Formula	Symmetry	Case	Theory	Remark	Result
manganese iron platinum nitride Mn6FePtN2	P4/mmm	-	LAK	-	net magnetic moment μ 2.3 μ_B/atom
ordered Hf0.75Zr0.25O2	P-42m	-	rSCAN	-	calculated minimum direct band gap 5.067 eV
FOV	P21/c	-	PBEsol	-	shortest O–neighbor distance in the first coordination shell 1.988 Å; d_max from O to its first coordination shell 2.036 Å
CSi7	Pm	-	PBE	-	density of states within about 0.2 eV of the Fermi energy 0.074 states/eV per atom
Hg2SSeTe4Zn4	C2	-	Stillinger-Weber (force field)	-	mean atomic volume 28 A^3/atom
hexagonal La2O3	P-3m1	-1% biaxial strain in the (0001) plane	PBEsol	doubtful	reciprocal of the direction-averaged inverse hole effective mass 1.624 m₀
pyrite-type O2Sn	-	biaxially strained by +1% in the (111) plane	CHGNet 0.3.0 (machine-learned potential)	-	energy relative to the unstrained structure 1.904 meV atom⁻¹; mean in-plane stress (negative in compression) 2.571 GPa
B2N3Sb	R-3c	-	rev-vdW-DF2	-	lowest Γ-point phonon frequency excluding acoustic modes (imaginary reported as negative) -225.1 cm-1